At the DFT (r2SCAN) level, Y<sub>2</sub>CuAu<sub>3</sub>Al<sub>4</sub> (P-4m2) shows a ρλ figure of merit along the worst transport axis of 18.8 ×10⁻¹⁶ Ω m².

According to r2SCAN+rVV10, NaHgPaCl<sub>6</sub> (P-31c) has an average Bader charge of Na of 0.88 e, an average Bader charge of Hg of 0.07 e, an average Bader charge of Pa of 2.66 e and an average Bader charge of Cl of -0.60 e.

At the DFT (r2SCAN) level, La<sub>12</sub>Ni<sub>6</sub>Sn (Im-3) shows a reflectance at a wavelength of 450 nm of 52 %, a reflectance at a wavelength of 550 nm of 55 %, a reflectance at a wavelength of 633 nm of 56 % and a reflectance at a wavelength of 650 nm of 56 %.

At the DFT (r2SCAN) level, Y3Os4Ge13 (Pm-3n) shows a 4d-projected electron count per Y site in the occupied bands of 2.0, an occupied Y 4d band centre relative to E<sub>F</sub> of -3.09 eV, a 5d-projected electron count per Os site in the occupied bands of 7.2, an occupied Os 5d band centre relative to E<sub>F</sub> of -2.81 eV, a 4s-projected electron count per Ge site in the occupied bands of 1.4 and an occupied Ge 4s band centre relative to E<sub>F</sub> of -8.53 eV.